Calculations on a Ti₆Al₂O(101̄0) slab (space group No. 164) (9.9 Å film) with PBEsol yield a vacuum work function of 4.1 eV.

With PET-OMat-S (machine-learned potential), we obtain for a neutral vanadium vacancy (next to 4 Co and 4 V) in V₅Co (space group No. 65) (36-atom cell, Co-rich) a formation enthalpy of 2.2 eV.

Calculations on S on the C site (next to 6 Ti) in Ti₃NbC₂N₂ (space group No. 160) (1 in 8) with r2SCAN yield a lattice parameter along the a axis of 3.088 Å, a c of 30.27 Å, an average distance from the dopant site to its 6 nearest neighbors of 2.341 Å and a relative change in mean atomic volume of 2.889 %.

With PBEsol, we obtain for Au substituting for Ni in HfCoNiSi3 (space group R3m) (1 in 4) an energy of substitution of 0.9 eV.

Calculations on a neutral S-on-Se antisite defect (site 1 of 3) in TaW₃S₅Se₃ (space group No. 8) (24-atom cell) with r2SCAN+SOC yield an average DOS within approximately ±0.4 eV of the Fermi level of 0.229 states/eV per atom.

Calculations on a neutral Sc vacancy in ScVF6 (space group Fm-3m) (32-atom cell) with r2SCAN yield a total spin magnetic moment of the cell of 5 μB and a maximum local spin moment of 1.654 μB.

Calculations on Hg3ZnSe2Te2 (space group R3m) with HSE06 (remark: doubtful: it includes the strain energy of another functional's geometry) yield a ΔEf of -0.4 eV atom⁻¹.

Calculations on the (100) surface of CdZn4S3Te2 (space group Imm2) (8.1 Å film) with optPBE-vdW (remark: doubtful: it includes the strain energy of another functional's geometry) yield a surface formation energy of 0.4 J/m^2.

With r2SCAN-L, we obtain for CaAg₂GeSi (space group No. 107) (remark: doubtful: it includes the strain energy of another functional's geometry) a ΔEf of -0.2 eV atom⁻¹.

With HISS, we obtain for NbPo2H (space group R3m) a calculated electronic band gap of 1.2 eV.

Calculations on Hf₆CrSn₂ (space group No. 189) with OFR2 yield an average DOS within approximately ±0.4 eV of the Fermi level of 0.855 states/eV per atom.

With HSE06, we obtain for Ta3MoN4 (space group P2/m) (remark: doubtful: it includes the strain energy of another functional's geometry) a ΔEf of -0.9 eV atom⁻¹.

Calculations on CdZn₃S₄ (space group No. 8) with PET-MAD-S 1.6 (machine-learned potential) yield a volume of 21 Å3/atom.

With r2SCAN, we obtain for a Fe₂P₂O₇(010) slab (space group No. 14) (4.9 Å film) a surface formation energy of 0.7 J/m^2.

With PBEsol, we obtain for As on the O site (3-fold site) in cotunnite HfO₂ (space group No. 62) (1 in 16) a total spin magnetic moment of the cell of 1 μB and a maximum local spin moment of 0.345 μB.

Calculations on a neutral Te vacancy (site 1 of 2) in Cd₄HgS₃Te₂ (space group No. 8) (30-atom cell, from the pure elements) with r2SCAN+D4 yield a formation enthalpy of 2.1 eV.

Calculations on a BaMgF₄(010) slab (space group No. 63) (7.2 Å film) with HISS+SOC yield a CBM depth below vacuum of 1.0 eV.

With r2SCAN-L, we obtain for Co₂PtNi₄ (space group No. 44) an average DOS within approximately ±0.2 eV of the Fermi level of 1.074 states/eV per atom, a degree of spin polarisation around EF of -71.14 % and a maximum local spin moment of 1.806 μB.

When GaP0.2As0.8 (alloy, F-43m) is measured, the band gap is 1.65 eV (300 K, direct, electroreflectance). With HSE12s, we obtain for Ga₅PAs₄ (space group No. 119) a calculated electronic band gap of 1.7 eV.

With PET-OMat-S (machine-learned potential), we obtain for Zr₄NiPtGe₂Si₂ (space group No. 8) a Voigt–Reuss–Hill shear modulus of 72.24 GPa, a VRH Young's modulus of 186.6 GPa, a highest Gamma-point phonon wavenumber of the calculated cell of 397.5 cm⁻¹, a Zr₂NiGeSi–Zr₂PtGeSi mixing energy (C2/m endmembers as reference) of 6.185 meV/atom, a Poisson's ratio νH in the Hill approximation of 0.291 and a polycrystalline longitudinal elastic wave velocity vl of 5.554 km/s.

Calculations on Sc on the Zr site in Hf₂ZrS₂Se₄ (space group No. 156) (1 in 4) with r2SCAN+rVV10 yield a lattice parameter along the a axis of 3.722 Å, a c of 18.12 Å, an average distance from the dopant site to its 6 nearest neighbors of 2.634 Å and a relative change in mean atomic volume of -1.094 %.

With PET-MAD-S 1.6 (machine-learned potential), we obtain for Sn₇SiC₄Ge₄ (space group No. 8) a compression modulus of 83 GPa.

Calculations on Fe₄CoAl₂ (space group No. 166) with PBEsol+SOC yield a calculated electronic band gap of 0.0 eV.

With PBEsol, we obtain for CaNiSi₂ (space group No. 63) an average DOS within approximately ±0.2 eV of the Fermi level of 0.408 states/eV per atom, a Voigt–Reuss–Hill shear modulus of 56.73 GPa, a VRH Young's modulus of 143.8 GPa, a Poisson's ratio νH in the Hill approximation of 0.267, a polycrystalline longitudinal elastic wave velocity vl of 6.743 km/s and a transverse elastic wave velocity in the polycrystal of 3.800 km/s.

Calculations on Zr₂PtGe₂ (space group No. 12) with HSE06 yield an average DOS within approximately ±0.4 eV of the Fermi level of 0.328 states/eV per atom.

Calculations on the (10-10) surface of TiCu2Al (space group P63/mmc) (3.5 Å film) with PBEsol yield a surface formation energy of 2.4 J/m^2.

With r2SCAN, we obtain for As on the Sb site in Y₂Pt₉Sb (space group No. 123) (1 in 4) a lattice parameter along the a axis of 4.077 Å, a c of 12.26 Å, an average distance from the dopant site to its 12 nearest neighbors of 2.894 Å and a relative change in mean atomic volume of 0.047 %.

With HSE06, we obtain for BaTiAs₂O₈ (space group No. 147) a strong-absorption edge at α = 10 × 10⁴ cm⁻¹ of 4.982 eV, a power reflection coefficient at 589 nm of 9.479 %, a real part of the complex refractive index at 589 nm of 1.890, an extinction coefficient at 589 nm of 0.000, a real part of the complex refractive index at 193 nm of 1.922 and an extinction coefficient at 193 nm of 0.442.

Calculations on an Al₂PAs(100) slab (space group No. 31) (5.9 Å film) with LDA yield a calculated Eg^dir of 1.319 eV.

Experimentally, Al0.2Ga0.8As (alloy, F-43m) has a band gap of 1.76 eV (film, low temperature, -400 mV bias, photocurrent onset). With PBEsol, we obtain for a Ga₄AlAs₅(100) slab (space group No. 82) (18.0 Å film) a calculated Eg^dir of 1.027 eV.

Calculations on Cs₅CuSb₂ (space group No. 166) with PBEsol yield a stiffness matrix element C13 of 4.45 GPa, a stiffness matrix element C33 of 36.24 GPa, a stiffness matrix element C44 of 3.03 GPa, a Poisson's ratio νH in the Hill approximation of 0.343, a polycrystalline longitudinal elastic wave velocity vl of 2.109 km/s and a transverse elastic wave velocity in the polycrystal of 1.030 km/s.

With r2SCAN, we obtain for RbAmO2F2 (space group R-3m) a magnetic moment per atom of 0.7 μ_B/atom.